one Ni atom on freestanding single-layer h-BN with an isolated N monovacancy, at the transition state for passing through; r2SCAN+rVV10; z coordinate relative to the sheet's mid-plane -0.30 Å; Ni Bader charge -0.49 e; Hirshfeld moment on Ni 0.20 μ_B; M_tot 1 μ_B; r_min(Ni–B) 1.77 Å; structural deformation energy of the sheet 2.16 eV
BCl2 on the (0001) surface of ruthenium precovered with 23.6 boron atoms per nm², 1.02 nm² cell; rev-vdW-DF2 (remark: the layer has a lower arrangement that the search missed; the search may have missed a lower arrangement of the layer); nearest-neighbour distance from adsorbate B to surface B 1.71 Å; longest Cl–B bond in the adsorbed species 1.80 Å
2H-WSe2, vacancy–O complex (V_W–O_Se), 2H polytype, at the measured lattice, charge 0, Cs symmetry, local vibrational mode: the 4th highest of 4, mostly of atoms other than the defect's O, in a phonon gap; r²SCAN (remark: its lab check passed, but had no case like this; the ground state's spin is unsure); harmonic frequency ω 153 1/cm
reaction Rh(acac)(CO)2(g) + 3 (CH3)2NNH2(g) → Rh(s) + 3 CH3NCH2(g) + 3 HCN(g) + 4 CO(g) + 13/2 H2(g), acac: acetylacetonate; optB88-vdW//rev-vdW-DF2 (remark: this method missed its lab check, putting depositions too far uphill); ΔE_rxn (electronic) 9.48 eV; reaction free energy at 200 °C with each gas at 1 bar -1.10 eV; reaction free energy at 300 °C with each gas at 1 bar -2.89 eV; reaction free energy at 400 °C with each gas at 1 bar -4.68 eV
aqueous equilibrium [B(OH)4]⁻ + H3PO4 ⇌ [B(HPO4)(OH)2]⁻ + 2 H2O, ligand, in any protonation state: phosphate; ωB97M-V/SMD//B3LYP-D4 with 12 explicit outer waters plus a DLPNO-CCSD(T) correction found without them (remark: not checked against measurements, and ωB97M-V/SMD's mean absolute error on binding constants is 1.8 log units); log Keq at 25 °C 6.5
initially bare MgO(100), after replacing 5.7 O per nm² by 2 F each, reaction O(surface) + F2(g) → 2 F(surface) + 1/2 O2(g), 1.41 nm² cell; RPBE//r2SCAN+rVV10 (remark: not checked against measurements; a rebuilt layer, which a real surface needn't reach); mean ΔE_rxn from zero up to this coverage -4.99 eV
O vacancy decorated with 2 H atoms near the amorphous SiO2/amorphous InGaZnO4 interface, 2.2 Å into the amorphous InGaZnO4 from interface 1; r²SCAN (remark: one site in one model; a metastable level in HSE06; the glass itself may hold the carrier; the passivant doesn't stay bonded at the defect; includes a wider rearrangement of the stack; the same calculation in HSE06 missed its lab check); +3/+2 trap level above the valence band edge of amorphous InGaZnO4 0.91 eV
dissociative electron capture by SiH2(NSi2H6) in the gas phase giving SiH2 + NSi2H6⁻; r2SCAN-D4//ωB97X-D3(BJ) (remark: not checked against measurements); minimum energy thermochemically required for the reaction at 0 K 0.98 eV
reaction 2 MoO2Cl2(g) + SiH(CH3)3(g) → Mo(s) + MoOCl2(g) + SiCl2(g) + 3 CO(g) + 5 H2(g); ωB97M-V with measured sublimation enthalpies (remark: this method missed its lab check); reaction enthalpy at 298 K 5.58 eV
the gas-phase dissociative electron attachment e⁻ + C5F10O → CF3C(O)C(CF3)2⁻ + F, parent molecule: perfluoro(3-methyl-2-butanone); r2SCAN-D4//ωB97X-D3(BJ) (remark: not checked against measurements); minimum energy thermochemically required for the reaction at 0 K 0.25 eV
InP (space group F-43m), intrinsic stacking fault on (111); HSE06 on r2SCAN geometries; potential energy offset for electrons across the fault, cation-face side minus anion-face side 0.038 eV
gaseous Fe(CO)4, name: tetracarbonyliron; ωB97M-V//ωB97X-D3(BJ) (remark: a ground state's spin is unsure); Fe 3d weight in the hole orbital created by vertical ionization 54 %; C 2p weight in the hole orbital created by vertical ionization 19 %; O 2p weight in the hole orbital created by vertical ionization 9 %; C 2s weight in the hole orbital created by vertical ionization 9 %; Fe 4s weight in the hole orbital created by vertical ionization 4 %; fraction of the vertically ionized orbital outside the occupied free-atom shells 4 %
amorphous In-Ga-Zn oxide (In:Ga:Zn = 2:1:1), In atom (with a share of the trapped electrons; neighbours O at 2.03, 2.10 and 2.16 Å; nearest metal Zn at 2.67 Å; 1.83 Å from the defect) at an O vacancy (charge 0; the missing O was bonded to 3 In and 1 Zn; nearest metals Zn at 1.7 Å, In at 1.8 Å, In at 2.2 Å, In at 2.6 Å and Zn at 3.5 Å); LAK on r2SCAN geometries (remark: such values missed their lab check, which had only other elements; a learned potential made the glass); ¹¹⁵In C_Q -230 MHz; electric field gradient asymmetry parameter 0.42
tetragonal intermetallic MoNi4 (space group No. 87), r2SCAN structure; r2SCAN + Boltzmann transport with a constant mean free path (remark: this method missed its lab check); Hall carrier concentration nH at 295 K (from the magnitude of the mean RH) 6.57 ×10²² cm⁻³; Hall mobility per nanometre of carrier mean free path (T = 295 K) 0.882 cm² V⁻¹ s⁻¹
wurtzite GaN with Zn on 4.17% of the cation sites and O on 4.17% of the anion sites, stress-free, one quasi-random Ga46Zn2N46O2 cell; HSE (remark: the same calculation in r2SCAN+rVV10 missed its lab check); ε∞ perpendicular to c 5.04; ion-clamped dielectric constant parallel to c 5.17
a free-standing (101) film of 8 cation layers cut from polar orthorhombic (Pca21) Hf0.5Zr0.5O2, polar axis c, Hf and Zr in alternate planes, with 1 × (O replaced by NH) on each face per 37 Å² cell; PBEsol on r2SCAN+rVV10 geometries (remark: not checked against measurements; sensitive to the arrangement of H); E_vac at the face with positive polarisation charge referenced to E_vac at the face with negative polarisation charge -1.50 eV
first transition state for cleavage of the Si–O bond in the SiO2 cluster model Si(OH)3-OSiF3 by OH⁻ in aqueous solution, 3 further explicit waters, etchant at 1 mol/L, associative path; at this point: Si-O forms and 2 H transfers; ωB97M-V/SMD//B3LYP-D4; Wiberg bond index of the Si–O bond to the leaving group 0.54; intrinsic atomic orbital partial charge on the central silicon atom 1.88 e; IAO charge on the leaving O -1.03 e; Wiberg bond order of the Si–O bond being formed 0.28
loss of H⁺ from the neutral complex [AuCl(H2O)] to give [AuCl(OH)]⁻ in water; r2SCAN-D4/SMD//B3LYP-D4 with 12 explicit outer waters (remark: the same calculation in ωB97M-V/SMD missed its lab check; the method's mean absolute error on like measurements is 2.6 log units); pK_a at 25 °C 5.0
tetragonal lanthanum ruthenium silicide (LaRuSi3) (space group No. 107), r2SCAN structure; LAK + Boltzmann transport with a constant mean free path (remark: the same calculation in r2SCAN missed its lab check); ordinary RH at 295 K (H ∥ a, low-field limit, negative if electron-like) 1.31 ×10⁻¹⁰ m³/C; RH (ordinary, B → 0, B ∥ c, T = 295 K, negative if electron-like) 1.78 ×10⁻¹⁰ m³/C; direction-averaged ordinary low-field Hall coefficient RH at 295 K (negative for electrons) 1.47 ×10⁻¹⁰ m³/C
Si vacancy with added 3 H near the interface of SiO2 on Si(001) (model 3), 3.4 Å into the Si from interface 1; r²SCAN (remark: one site in one model; shallow levels aren't counted); stable charge state at the Si VBM 0.00 e; most stable charge state for a Fermi level at the Si conduction-band edge -1 e
alpha-quartz SiO2 (space group P3221), N on O's site next to Zr on Si's site, charge +1, C1 symmetry; HSE06 at r2SCAN's lattice (remark: the structure may be metastable in r2SCAN); length of the defect's N-O bond 1.437 Å
cubic titanium carbide (TiC) (space group No. 225), neutral C-site vacancy, removed C referred to the pure element; PBEsol on rescaled r2SCAN geometries (remark: not checked against measurements); formation energy E_f 0.7 eV
4H-SiC, substitutional Ca impurity at the Si site, in its lowest form at each charge; DD-r2SCAN (remark: not checked against measurements); lowest principal value of the defect elastic dipole, q = -2, Fermi energy at the valence-band maximum (expansion positive) 21.8 eV; middle of the three eigenvalues of the elastic dipole P, charge state q = -2, Fermi level pinned at the VBM, P > 0 for expansion 21.8 eV; highest elastic dipole principal value for the defect with charge -2, Fermi level at the top of the valence band (expansion positive) 23.0 eV
isolated neutral Y–La atom pair, lowest electronic state found, relative to the separate atoms; scalar-relativistic MP2 (remark: not checked against measurements); interaction potential at an internuclear distance of 0.35 Å 8425.0 eV; interaction potential at an internuclear distance of 0.4 Å 5778.1 eV; interaction potential at an internuclear distance of 0.45 Å 4145.6 eV; interaction potential at an internuclear distance of 0.5 Å 3075.9 eV; interaction potential at an internuclear distance of 0.6 Å 1767.6 eV; interaction potential at an internuclear distance of 0.7 Å 1031.4 eV